W2B3 in Imm2, orthorhombic, (100) facet, 7.6 Å thin film | N12 | DOS within ~0.2 eV of EF 0.327 states/eV per atom
Zn3Cd3S2Se4 in Pm, monoclinic | r2SCAN meta-GGA | mh* (harmonic average over directions) 0.344 m_e
Cu2PtRh in P4/mmm, tetragonal, V(Cu) (q = 0) defect, 32-atom supercell | r2SCAN meta-GGA | DOS within ~0.4 eV of EF 1.347 states/eV per atom
BiAgBaSe3 in P21/m, monoclinic, Sn(Bi) defect, 1 out of 4 | HSE06 hybrid DFT | computed maximum gap around the Fermi energy 0.669 eV | computed occupied-unoccupied gap 0.278 eV | net spin magnetic moment per cell 1 μ_B | largest local spin magnetic moment μ_spin 0.200 μ_B
Ba3WO6 in R-3 | r2SCAN meta-GGA | formation energy from the elements -2.91 eV atom⁻¹
In3PtMg12 in P4/mmm, tetragonal, Hg(In) defect (site 2 of 2), 1 out of 6 | HSE06 hybrid DFT (remark: doubtful: it includes the strain energy of another functional's geometry) | substitution energy E_sub -0.24 eV
In2Ti3 in R-3m, rhombohedral, (10-11) facet, 3.9 Å thin film | r2SCAN meta-GGA | electron work function 4.15 eV
Sn2TiS2Se4 in C2/m, monoclinic | HISS | computed minimum direct band gap 1.458 eV
Zn3CdS3Se in Cm, monoclinic, (010) facet, 9.8 Å thin film | DFT (PBEsol) | electron affinity χ 3.86 eV
A15 IrMo3, In(Ir) defect, 1 out of 8 | SCAN+rVV10 | DOS within ~0.4 eV of EF 0.946 states/eV per atom
AlCu5Co in R3m, rhombohedral | MACE-MPA-0 (machine-learned potential) | wavenumber of the lowest-lying optical phonon at the Brillouin zone centre (negative if imaginary) 53.92 cm⁻¹
double perovskite NiMoBa2O6, Li(i) (q = 0) defect, 40-atom supercell, referenced to the pure elements | r2SCAN meta-GGA (remark: not the ground state) | formation energy 1.02 eV